{"formula": "SnPd2Ti", "case": "(110) surface slab, ~9 Å thick, outermost Pd replaced by Ni", "xc": "HSE06", "E_vac − EF [eV]": 4.3}
{"formula": "In3Rh2Ir", "case": "(010) surface slab, slab thickness ca. 13 Å, Miller indices {110} in the underlying cubic lattice, Ga substitution at the outermost In positions", "xc": "HISS+SOC", "E_vac − EF [eV]": 4.7}
{"formula": "Ir2HfSc", "sg": "P4/mmm, tetragonal", "case": "(110) facet, thickness t = 11.0 Å", "xc": "vdW-DF-cx", "E_vac − EF [eV]": 4.3}
{"formula": "AlFeMnMo", "sg": "F-43m, cubic", "case": "(110) facet, thickness t = 8.2 Å", "xc": "rMS-RPBEl", "E_vac − EF [eV]": 4.6}